Pd5In in Cmmm / r²SCAN / colour CIELAB (L*) 83 / colour CIELAB (a*) 1 / colour CIELAB (b*) 5 / colour CIELAB (C*) 5
ordered LaRh$_2$In$_{0.5}$Ga$_{1.5}$ in P$\bar{4}$m2, No. 115 / r²SCAN / colour CIELAB (L*) 79 / colour CIELAB (a*) -2 / colour CIELAB (b*) 2 / colour CIELAB (C*) 3
Ba$_2$Pt$_6$SnP in C2/m, No. 12 / r²SCAN / colour CIELAB (L*) 77 / colour CIELAB (a*) -1 / colour CIELAB (b*) 3 / colour CIELAB (C*) 3
Mg$_2$Pd$_8$Al in C2/m, No. 12 / r²SCAN / colour CIELAB (L*) 81 / colour CIELAB (a*) 1 / colour CIELAB (b*) 4 / colour CIELAB (C*) 4
Lu$_3$NiGa$_5$ in P$\bar{6}$2m, No. 189 / r²SCAN / colour CIELAB (L*) 79 / colour CIELAB (a*) 3 / colour CIELAB (b*) 4 / colour CIELAB (C*) 5
LaScCu₂Si₂ in No. 164 / r²SCAN / colour CIELAB (L*) 75 / colour CIELAB (a*) -4 / colour CIELAB (b*) 7 / colour CIELAB (C*) 8
Hf$_5$B$_6$ in Cmmm, No. 65 / r²SCAN / colour CIELAB (L*) 71 / colour CIELAB (a*) 0.00 / colour CIELAB (b*) 4 / colour CIELAB (C*) 4
Sr$_3$In$_3$Sn$_2$ in Cmcm, No. 63 / r²SCAN / colour CIELAB (L*) 81 / colour CIELAB (a*) -2 / colour CIELAB (b*) -1 / colour CIELAB (C*) 2
Y$_2$CuZn$_3$Al$_4$ in P$\bar{4}$m2, No. 115 / r²SCAN / colour CIELAB (L*) 78 / colour CIELAB (a*) 0.00 / colour CIELAB (b*) 0.00 / colour CIELAB (C*) 0.00
La12Ni6In in Im-3 / r²SCAN / colour CIELAB (L*) 80 / colour CIELAB (a*) 0.00 / colour CIELAB (b*) 4 / colour CIELAB (C*) 4
BaAg$_5$Cd in I$\bar{4}$m2, No. 119 / r²SCAN / colour CIELAB (L*) 89 / colour CIELAB (a*) -2 / colour CIELAB (b*) 11 / colour CIELAB (C*) 12
V4Ni5Rh4 in I4/m / r²SCAN / colour CIELAB (L*) 86 / colour CIELAB (a*) -1 / colour CIELAB (b*) -1 / colour CIELAB (C*) 1
La4IrAu in P21/m / r²SCAN / colour CIELAB (L*) 81 / colour CIELAB (a*) -1 / colour CIELAB (b*) 15 / colour CIELAB (C*) 15
CaLa2Ir in R-3m / r²SCAN / colour CIELAB (L*) 69 / colour CIELAB (a*) 11 / colour CIELAB (b*) 13 / colour CIELAB (C*) 17
ZrSeI in Pmmn, No. 59 / r2SCAN+rVV10 / colour CIELAB (L*) 61 / colour CIELAB (a*) -8 / colour CIELAB (b*) 1 / colour CIELAB (C*) 8
ScZrPdPt in F-43m / r²SCAN / colour CIELAB (L*) 76 / colour CIELAB (a*) 6 / colour CIELAB (b*) 34 / colour CIELAB (C*) 35
YMg$_3$Pt in P2$_1$/m, No. 11 / r²SCAN / colour CIELAB (L*) 84 / colour CIELAB (a*) -2 / colour CIELAB (b*) 5 / colour CIELAB (C*) 5
Mn$_3$Ir in P4/mmm, No. 123 / r²SCAN / colour CIELAB (L*) 78 / colour CIELAB (a*) 0.00 / colour CIELAB (b*) 5 / colour CIELAB (C*) 5
AuBi2 in Pa-3 / r2SCAN+rVV10 / colour CIELAB (L*) 85 / colour CIELAB (a*) 4 / colour CIELAB (b*) -1 / colour CIELAB (C*) 4
Mg$_2$NiRhSb$_2$ in Ibam, No. 72 / r²SCAN / colour CIELAB (L*) 63 / colour CIELAB (a*) 2 / colour CIELAB (b*) -3 / colour CIELAB (C*) 4
RhPtCu in P3m1, No. 156 / r²SCAN / colour CIELAB (L*) 87 / colour CIELAB (a*) 1 / colour CIELAB (b*) 3 / colour CIELAB (C*) 3
Ba2SiS in Cmcm / r2SCAN+rVV10 / colour CIELAB (L*) 60 / colour CIELAB (a*) 1 / colour CIELAB (b*) -3 / colour CIELAB (C*) 3
Zr3Rh2Sn3 in P-62m / r²SCAN / colour CIELAB (L*) 77 / colour CIELAB (a*) 0.00 / colour CIELAB (b*) -1 / colour CIELAB (C*) 1
SrNb$_4$O$_6$ in P4/mmm, No. 123 / r²SCAN / colour CIELAB (L*) 71 / colour CIELAB (a*) -3 / colour CIELAB (b*) 11 / colour CIELAB (C*) 12
AgBr$_2$ in C2/m, No. 12 / r2SCAN+rVV10 / colour CIELAB (L*) 70 / colour CIELAB (a*) -3 / colour CIELAB (b*) 15 / colour CIELAB (C*) 15
ScCu$_5$Al$_2$ in P4/mmm, No. 123 / r²SCAN / colour CIELAB (L*) 77 / colour CIELAB (a*) 4 / colour CIELAB (b*) 3 / colour CIELAB (C*) 5
Sc5Ga5Al2 in C2/m / r²SCAN / colour CIELAB (L*) 77 / colour CIELAB (a*) 1 / colour CIELAB (b*) 2 / colour CIELAB (C*) 2
HfZrMoPd in F-43m / r²SCAN / colour CIELAB (L*) 81 / colour CIELAB (a*) -1 / colour CIELAB (b*) 7 / colour CIELAB (C*) 7
La3Y4Ag in P4/mmm / r²SCAN / colour CIELAB (L*) 80 / colour CIELAB (a*) 2 / colour CIELAB (b*) 0.00 / colour CIELAB (C*) 2
SrPt$_2$CuGa in I$\bar{4}$m2, No. 119 / r²SCAN / colour CIELAB (L*) 76 / colour CIELAB (a*) 0.00 / colour CIELAB (b*) -1 / colour CIELAB (C*) 1
Ta$_2$Al$_3$ in C2/m, No. 12 / r²SCAN / colour CIELAB (L*) 77 / colour CIELAB (a*) 1 / colour CIELAB (b*) 4 / colour CIELAB (C*) 4
MgV$_2$Ir$_3$ in P4/mmm, No. 123 / r²SCAN / colour CIELAB (L*) 81 / colour CIELAB (a*) 1 / colour CIELAB (b*) 0.00 / colour CIELAB (C*) 1